{"compound": "diamond (C)", "system": "technetium on a lattice site (TcC), charge 0, spin 1/2, about D2d symmetry, nucleus: C with 4 C at 1.51 to 1.56 Å, 2.57 Å from the atom with the most spin, mean of 4 alike", "method": "hybrid DFT (HSE06)", "isotropic HFCC for ¹³C [MHz]": 37.9, "dipolar part of the ¹³C hyperfine interaction, (A∥ − A_iso)/2 [MHz]": 2.94, "N↑ − N↓ in the atom's Voronoi cell [electrons]": 0.023, "atomic s spin population ρs (PAW sphere) [electrons]": 0.005, "p-orbital spin population in the atom's PAW sphere [electrons]": 0.013}
{"compound": "4H-SiC", "system": "fluorine–carbon complex (FC–CSi), 4H polytype, charge 0, spin 1/2, on the hexagonal site of Si and the quasi-cubic site of C, about Cs symmetry, nucleus: C with 1 C at 1.57 Å and 3 Si at 1.91 to 2.00 Å, 1.57 Å from the atom with the most spin", "method": "hybrid DFT (HSE06)", "isotropic HFCC for ¹³C [MHz]": -25.7, "dipolar part of the ¹³C hyperfine interaction, (A∥ − A_iso)/2 [MHz]": 0.56, "N↑ − N↓ in the atom's Voronoi cell [electrons]": 0.000, "atomic s spin population ρs (PAW sphere) [electrons]": -0.004, "p-orbital spin population in the atom's PAW sphere [electrons]": -0.017}